SrSiO2(OH)2 [Fdd2]
functional: r2SCAN meta-GGA
formation energy per atom: -2.43 eV atom⁻¹

orthorhombic YCoB$_{4}$ [No. 55]
functional: r2SCAN meta-GGA
formation energy per atom: -0.60 eV atom⁻¹

orthorhombic GaC$_{2}$N$_{3}$ [No. 63]
functional: optB86b-vdW
formation energy per atom: 0.34 eV atom⁻¹

hexagonal LiF [No. 194]
functional: r2SCAN meta-GGA
formation energy per atom: -3.13 eV atom⁻¹
expt.: LiF (Fm-3m): formation enthalpy = -144.7 kcal/mol (298 K)

tetragonal TlReO$_{4}$ [No. 121]
functional: r2SCAN meta-GGA
formation energy per atom: -1.62 eV atom⁻¹

Zr$_{2}$SnC MAX phase [No. 194]
functional: r2SCAN+rVV10
formation energy per atom: -0.92 eV atom⁻¹

orthorhombic Rb$_{2}$H$_{2}$TeSe [No. 26]
functional: r2SCAN+rVV10
formation energy per atom: -0.74 eV atom⁻¹

ZrBrCl2 [Amm2]
functional: rev-vdW-DF2
formation energy per atom: -1.76 eV atom⁻¹

monoclinic Sc$_{4}$CI$_{5}$ [No. 12]
functional: r2SCAN+rVV10
formation energy per atom: -1.21 eV atom⁻¹

ScMg [Fd-3m]
functional: r2SCAN meta-GGA
formation energy per atom: 0.09 eV atom⁻¹

orthorhombic KCu$_{2}$NbS$_{4}$ [No. 40]
functional: r2SCAN meta-GGA
formation energy per atom: -1.00 eV atom⁻¹

orthorhombic Ga$_{2}$AlP$_{3}$ [No. 36]
functional: r2SCAN meta-GGA
formation energy per atom: -0.59 eV atom⁻¹

cubic La$_{3}$Pt$_{4}$ [No. 220], no spin
functional: r2SCAN meta-GGA
formation energy per atom: -1.17 eV atom⁻¹

cubic LiMn$_{3}$N [No. 221]
functional: r2SCAN meta-GGA
formation energy per atom: -0.27 eV atom⁻¹

tetragonal BaPdH$_{2}$ [No. 123]
functional: DFT (PBEsol)
formation energy per atom: -0.55 eV atom⁻¹

trigonal K$_{2}$SnF$_{6}$ [No. 163]
functional: PBE0
formation energy per atom: -2.85 eV atom⁻¹

tetragonal BaPd$_{2}$Ge$_{2}$ [No. 139]
functional: r2SCAN meta-GGA
formation energy per atom: -0.69 eV atom⁻¹

hexagonal Th$_{3}$PdAl$_{5}$ [No. 189]
functional: r2SCAN meta-GGA
formation energy per atom: -0.56 eV atom⁻¹

Ga2SnAs2 [Imm2]
functional: r2SCAN meta-GGA
formation energy per atom: -0.28 eV atom⁻¹

SrRhSi3 [I4mm]
functional: r2SCAN meta-GGA
formation energy per atom: -0.62 eV atom⁻¹

hexagonal DyPdSb [No. 186]
functional: r2SCAN meta-GGA
formation energy per atom: -1.20 eV atom⁻¹

tetragonal Ta$_{10}$Rh$_{5}$H$_{4}$ [No. 136]
functional: r2SCAN+rVV10
formation energy per atom: -0.30 eV atom⁻¹

hexagonal Ti$_{3}$AlB$_{4}$ [No. 187]
functional: r2SCAN meta-GGA
formation energy per atom: -0.94 eV atom⁻¹

Ge4Te3S [R3m]
functional: HSE06 hybrid DFT
formation energy per atom: -0.06 eV atom⁻¹

triclinic Hg$_{3}$V$_{2}$O$_{8}$ [No. 2]
functional: r2SCAN+rVV10
formation energy per atom: -1.57 eV atom⁻¹

Rb2LiScCl6 [Fm-3m]
functional: r2SCAN meta-GGA
formation energy per atom: -2.36 eV atom⁻¹

orthorhombic K$_{4}$S$_{3}$Cl$_{2}$ [No. 36]
functional: r2SCAN+rVV10
formation energy per atom: -1.53 eV atom⁻¹

ScOCl [Pmmn]
functional: r2SCAN meta-GGA
formation energy per atom: -3.27 eV atom⁻¹
expt.: formation enthalpy = -957.3 kJ/mol (298 K)

Ac3GaO6 [R-3], no spin
functional: r2SCAN meta-GGA
formation energy per atom: -3.11 eV atom⁻¹

monoclinic Li$_{11}$Ge$_{2}$Si$_{2}$ [No. 12]
functional: r2SCAN+rVV10
formation energy per atom: -0.25 eV atom⁻¹

LaNiSb [P63/mmc]
functional: r2SCAN meta-GGA
formation energy per atom: -0.97 eV atom⁻¹

tetragonal Mg$_{3}$Pt$_{3}$SnGe$_{2}$ [No. 119]
functional: r2SCAN meta-GGA
formation energy per atom: -0.65 eV atom⁻¹